r²SCAN+rVV10 predicts that non-crystalline Se<sub>0.53</sub>S<sub>0.24</sub>Ge<sub>0.23</sub> (remark: a learned potential made the glass; this method failed its lab check; its conductivities tend to be low) has a Allen-Feldman thermal conductivity at 300 K of 0.131 W/(m K) and a thermal diffusivity at 300 K of 0.103 mm²/s.